At the DFT (PBE) level, a neutral O-site vacancy (VO) (4-fold site) in hexagonal Y2O3 (#164) (under +1% of biaxial strain in the (0001) plane, 30-atom cell) shows a mean outward relaxation of the nearest neighbours around the defect of 0.003 Å and a largest atomic shift in the host crystal of 0.061 Å.